| Formula | Case | Method | Remark | Result |
|---|---|---|---|---|
| gaseous YCl3(PMe3) | name: trichloro(trimethylphosphine)yttrium | G0W0@ωB97X-D3(BJ)//ωB97X-D3(BJ) | not checked against measurements | electron binding energy of occupied level 13, numbered downward from the highest with degenerate levels taken together 23.5 eV; electron binding energy of occupied level 14, numbered downward from the highest with degenerate levels taken together 23.5 eV; electron binding energy of occupied level 15, numbered downward from the highest with degenerate levels taken together 25.3 eV; electron binding energy of occupied level 16, numbered downward from the highest with degenerate levels taken together 32.7 eV |
| gaseous Ru(cod)(CO)3 | name: tricarbonyl(1,5-cyclooctadiene)ruthenium | G0W0@ωB97X-D3(BJ)//ωB97X-D3(BJ) | not checked against measurements | electron binding energy of occupied level 13, numbered downward from the highest with degenerate levels taken together 14.5 eV; electron binding energy of occupied level 14, numbered downward from the highest with degenerate levels taken together 14.9 eV; electron binding energy of occupied level 15, numbered downward from the highest with degenerate levels taken together 14.9 eV; electron binding energy of occupied level 16, numbered downward from the highest with degenerate levels taken together 15.2 eV; electron binding energy of occupied level 17, numbered downward from the highest with degenerate levels taken together 15.3 eV; electron binding energy of occupied level 18, numbered downward from the highest with degenerate levels taken together 15.7 eV |
| gaseous GeHI2 | name: diiodogermyl radical | G0W0@ωB97X-D3(BJ)//ωB97X-D3(BJ) | not checked against measurements | electron binding energy of occupied level 13, numbered downward from the highest with degenerate levels taken together 21.9 eV |
| gaseous Se(SiMe3) | name: (trimethylsilyl)selenium | G0W0@ωB97X-D3(BJ)//ωB97X-D3(BJ) | not checked against measurements | electron binding energy of occupied level 13, numbered downward from the highest with degenerate levels taken together 21.4 eV; electron binding energy of occupied level 14, numbered downward from the highest with degenerate levels taken together 22.3 eV; electron binding energy of occupied level 15, numbered downward from the highest with degenerate levels taken together 23.3 eV; electron binding energy of occupied level 16, numbered downward from the highest with degenerate levels taken together 23.3 eV |
| gaseous Zn(NHtBu) | name: (tert-butylamido)zinc | G0W0@ωB97X-D3(BJ)//ωB97X-D3(BJ) | not checked against measurements | electron binding energy of occupied level 13, numbered downward from the highest with degenerate levels taken together 15.2 eV; electron binding energy of occupied level 14, numbered downward from the highest with degenerate levels taken together 15.2 eV; electron binding energy of occupied level 15, numbered downward from the highest with degenerate levels taken together 15.7 eV; electron binding energy of occupied level 16, numbered downward from the highest with degenerate levels taken together 16.8 eV; electron binding energy of occupied level 17, numbered downward from the highest with degenerate levels taken together 16.9 eV; electron binding energy of occupied level 18, numbered downward from the highest with degenerate levels taken together 18.1 eV |
| gaseous TaCl4(NMe2) | name: tetrachloro(dimethylamido)tantalum | G0W0@ωB97X-D3(BJ)//ωB97X-D3(BJ) | not checked against measurements | electron binding energy of occupied level 13, numbered downward from the highest with degenerate levels taken together 16.7 eV; electron binding energy of occupied level 14, numbered downward from the highest with degenerate levels taken together 17.1 eV; electron binding energy of occupied level 15, numbered downward from the highest with degenerate levels taken together 21.3 eV; electron binding energy of occupied level 16, numbered downward from the highest with degenerate levels taken together 24.1 eV; electron binding energy of occupied level 17, numbered downward from the highest with degenerate levels taken together 24.3 eV; electron binding energy of occupied level 18, numbered downward from the highest with degenerate levels taken together 25.1 eV |
| gaseous HfCp2Br | name: bromobis(cyclopentadienyl)hafnium | G0W0@ωB97X-D3(BJ)//ωB97X-D3(BJ) | not checked against measurements | electron binding energy of occupied level 13, numbered downward from the highest with degenerate levels taken together 17.7 eV; electron binding energy of occupied level 14, numbered downward from the highest with degenerate levels taken together 18.2 eV; electron binding energy of occupied level 15, numbered downward from the highest with degenerate levels taken together 22.3 eV; electron binding energy of occupied level 16, numbered downward from the highest with degenerate levels taken together 22.7 eV; electron binding energy of occupied level 17, numbered downward from the highest with degenerate levels taken together 27.1 eV; electron binding energy of occupied level 18, numbered downward from the highest with degenerate levels taken together 38.7 eV |
| gaseous SnO(OH) | name: hydroxooxotin | G0W0@ωB97X-D3(BJ)//ωB97X-D3(BJ) | not checked against measurements | electron binding energy of occupied level 13, numbered downward from the highest with degenerate levels taken together 29.5 eV; electron binding energy of occupied level 14, numbered downward from the highest with degenerate levels taken together 30.3 eV |
| gaseous BH2(OSiMe3) | name: (trimethylsiloxy)borane | G0W0@ωB97X-D3(BJ)//ωB97X-D3(BJ) | not checked against measurements | electron binding energy of occupied level 13, numbered downward from the highest with degenerate levels taken together 22.3 eV; electron binding energy of occupied level 14, numbered downward from the highest with degenerate levels taken together 23.3 eV; electron binding energy of occupied level 15, numbered downward from the highest with degenerate levels taken together 31.0 eV |
| gaseous PdF4 | name: palladium tetrafluoride | G0W0@ωB97X-D3(BJ)//ωB97X-D3(BJ) | not checked against measurements | electron binding energy of occupied level 13, numbered downward from the highest with degenerate levels taken together 18.7 eV; electron binding energy of occupied level 14, numbered downward from the highest with degenerate levels taken together 19.0 eV; electron binding energy of occupied level 15, numbered downward from the highest with degenerate levels taken together 19.3 eV; electron binding energy of occupied level 16, numbered downward from the highest with degenerate levels taken together 36.2 eV; electron binding energy of occupied level 17, numbered downward from the highest with degenerate levels taken together 37.0 eV |
| gaseous V(iPr)Cl3 | name: trichloro(isopropyl)vanadium | G0W0@ωB97X-D3(BJ)//ωB97X-D3(BJ) | not checked against measurements | electron binding energy of occupied level 13, numbered downward from the highest with degenerate levels taken together 13.5 eV; electron binding energy of occupied level 14, numbered downward from the highest with degenerate levels taken together 13.5 eV; electron binding energy of occupied level 15, numbered downward from the highest with degenerate levels taken together 14.4 eV; electron binding energy of occupied level 16, numbered downward from the highest with degenerate levels taken together 14.8 eV; electron binding energy of occupied level 17, numbered downward from the highest with degenerate levels taken together 14.9 eV; electron binding energy of occupied level 18, numbered downward from the highest with degenerate levels taken together 15.7 eV |
| gaseous VI4 | name: vanadium tetraiodide | G0W0@ωB97X-D3(BJ)//ωB97X-D3(BJ) | not checked against measurements | electron binding energy of occupied level 13, numbered downward from the highest with degenerate levels taken together 21.5 eV |